Computed values

Within TM, the (110) surface of NiPS (space group P21/c) (7.7 Å film) (remark: doubtful: it includes the strain energy of another functional's geometry) is found to have an E_surf of 1.1 J/m^2.

Within r2SCAN, the (010) surface of RbSr2TaO5 (space group Immm, no. 71) (t_film = 6.2 Å) is found to have an E_surf of 0.9 J/m^2.

Cd4Zn6Te3SSe6 (space group Pm, no. 6) was studied in N12, where its cell volume per atom equals 26 Å³ per atom.

Within r2SCAN, a neutral Nb monovacancy (VNb) in Nb3Mo5 (space group Im-3m, no. 229) (32-atom simulation cell, Nb-rich chemical potentials) is found to have a defect formation enthalpy ΔH_f of 4.7 eV.

Within r2SCAN, a neutral Al-on-Ni antisite (AlNi) in NiAgCu4Al2 (space group R3m, no. 160) (32-atom simulation cell) is found to have a density of states within about 0.4 eV of the Fermi energy of 0.295 states/eV per atom.

Within HSE06+D3(BJ), an isolated sheet of TiSTe (space group P2/m, no. 10) (1-layer-thick film) (remark: doubtful: it includes the strain energy of another functional's geometry) is found to have a ΔH_f of -1.0 eV per atom.

A neutral Ti-on-Mg antisite (site 2 of 2) in Mg7TiH16 (space group Fm-3m) (24-atom cell, from the pure elements) was studied in TPSS (remark: doubtful: it includes the strain energy of another functional's geometry), where its defect formation enthalpy ΔH_f equals -1.2 eV.

Within PBEsol, a neutral Cl vacancy in KTlCl2 (space group P4/mmm) (32-atom cell, from the pure elements) is found to have a defect formation enthalpy ΔH_f of 3.5 eV.